Within r²SCAN, O vacancy with 2 added F atoms near the amorphous HfO$_{2}$/amorphous SiO$_{2}$ interface (0.8 Å from interface 1 on the amorphous SiO$_{2}$ side) (remark: one site in one model; not checked against measurements) is found to have an E$_{bind}$(2 F) referenced to free atoms, positive for binding, q = 0 for both initial and final states of 9.49 eV, a passivation energy gain relative to 2 free F atoms (positive = bound), for a midgap Fermi level in a-HfO$_{2}$ of 9.49 eV and a binding energy of 2 F relative to free atoms (positive = bound), with the Fermi level at the conduction band minimum of amorphous HfO$_{2}$ of 9.49 eV.